crystal	case	functional	Hirshfeld charge on the Sc atom [e]	Hirshfeld charge on each Cl atom [e]	Hirshfeld charge on the tert-butylamido ligand [e]
gaseous ScCl2(NHtBu)	name: (tert-butylamido)dichloroscandium	ωB97X-D3(BJ)	0.67	-0.28	-0.11